compound  case  functional  remark  minimum recoil kinetic energy needed to escape the surface [eV]  threshold recoil energy / frozen-atom removal energy
(111) face of silicon with one chlorine atom bonded to each outermost atom  recoil ejection of Cl from the surface, kick along the outward normal to the Cl atom, which has 1 Cl-Si bond to the surface and is outermost, 1.15 nm² cell at 0 K  r2SCAN molecular dynamics  this method missed its lab check on differences between elements' cohesive energies  4.86  1.21